Compound  Symmetry  Case  Functional  Remark  Highest optical phonon frequency at Γ [cm⁻¹]
FrRuF6  R-3  -  HISS  without LO-TO splitting  695
ordered Mg0.75Zn0.25O  P-6m2  at p = 1.5 GPa  PBEsol  without LO-TO splitting  578
W2CoNi  Pmm2  at the lattice parameters of W2RuNi  r2SCAN  without LO-TO splitting  223
Be4Se3O  P-43m  -  N12  without LO-TO splitting  669